DFT results

## SbSCl9 in R-3m
r²SCAN+rVV10 results
shortest S–Cl bond length: 2.00 Å
shortest Sb–Cl bond length: 2.39 Å

## Rb3TaTe4 in I-43m
r²SCAN+rVV10 results
ΔE(VB1–VB2): 0.00 eV

## Ca4ScZn5 in P4/mmm
DFT (r2SCAN) results
remark: metallic, and in good metals electrons carry most of the heat
B/G ratio: 1.52
longitudinal speed of sound: 4.57 km s⁻¹
transverse wave speed cT: 2.71 km s⁻¹
mean sound speed: 3.00 km s⁻¹
Debye temperature TD: 314 K
minimum lattice thermal conductivity: 0.69 W/mK

## SrHfP2 in R3m
DFT (r2SCAN) results
5d orbital population per Hf atom (occupied states): 2.7
3p orbital population per P atom (occupied states): 4.3
barycentre of the filled part of the P 3p band referenced to the Fermi energy: -2.48 eV

## Pd2InGa in P21
DFT (r2SCAN) results
density of states at the Fermi energy: 0.29 per eV per atom

## Sr2Pd4InAs3 in P-4m2
DFT (r2SCAN) results
plasma frequency: 4.18 eV
square root of the mean-square Fermi velocity: 5.06 ×10⁵ m/s
bulk resistivity × electron mean free path: 14.8 ×10⁻¹⁶ Ω m²
lowest plasma frequency ωp: 3.31 eV
max. plasma freq.: 4.56 eV
electrical resistivity times electron mean free path (ρ·λ) for transport along the best axis: 12.5 ×10⁻¹⁶ Ω m²

## YCuGa in P-6m2
DFT (r2SCAN) results
computed band-gap energy: 0.0 eV

## CaY5Se6 in C2/m
DFT (r2SCAN) results
plasma frequency: 4.41 eV
square root of the mean-square Fermi velocity: 6.48 ×10⁵ m/s
bulk resistivity × electron mean free path: 17.7 ×10⁻¹⁶ Ω m²
lowest plasma frequency ωp: 4.01 eV
max. plasma freq.: 4.82 eV
electrical resistivity times electron mean free path (ρ·λ) for transport along the best axis: 15.3 ×10⁻¹⁶ Ω m²

## C9H15N5O3 in P-1
r²SCAN+rVV10 results
2p orbital population per C atom (occupied states): 2.6
C 2p-band center vs. VBM (occupied states): -6.06 eV
1s orbital population per H atom (occupied states): 0.6
H 1s-band center vs. VBM (occupied states): -6.25 eV
2p orbital population per O atom (occupied states): 4.7
O 2p-band center vs. VBM (occupied states): -4.08 eV

## Zr2Rh2Au in P4/mbm
DFT (r2SCAN) results
wavelength at the reflectance minimum: 540 nm
dip reflectivity R_dip: 46 %

## BaSr2In2O6 in I4/mmm
r²SCAN shifted to the HSE06 gap results
zero-frequency electronic refractive index: 1.94
optical permittivity ε_opt: 3.76
RI at 589 nm: 2.01
static electronic birefringence: 0.028
birefringence at 589 nm: 0.043
E_onset (direct absorption, α = 1/μm): 2.89 eV

## stannite Ag2CdSnSe4
r²SCAN+rVV10 results
shear modulus μ: 11.3 GPa
modulus of elasticity: 31.6 GPa
Poisson's ratio: 0.40
density: 5.75 g/cm3
bulk modulus under hydrostatic loading: 52.8 GPa
universal anisotropy factor AU: 1.1
experiment: Ag2CdSnSe4 (orthorhombic, Cmc21): density 5.821 g/cm³ (calculated from X-ray cell)